First-principles data

trigonal PtAuNi2Si2 (space group P3m1) by PET-OMat-S (machine-learned potential) → C44 39.79 GPa, νH 0.360, isotropic aggregate VP 4.214 km s⁻¹, transverse wave speed cT in a polycrystalline solid 1.970 km s⁻¹, θD from the mean sound velocity 272.4 K
cubic ScPt3 (space group Pm-3m), on the lattice of ScGa3 by DFT-PBE → C44 74.76 GPa, νH 0.281, isotropic aggregate VP 3.729 km s⁻¹, transverse wave speed cT in a polycrystalline solid 2.059 km s⁻¹, θD from the mean sound velocity 263.1 K